PBEsol on HSE06 geometries gives Co on La's site in hexagonal La2O3 (P-3m1) (charge 0, spin 2, about Cs symmetry, nucleus: La with 7 O at 2.36 to 2.73 Å, 3.96 Å from the atom with the most spin, mean of 2 alike) (remark: hardly checked against measurements for such a metal; the isotropic part lacks core polarization) an isotropic hyperfine constant a_iso of ¹³⁹La of 6.46 MHz and a ¹³⁹La dipolar hyperfine term A_dip (A∥ = A_iso + 2A_dip) of 1.28 MHz.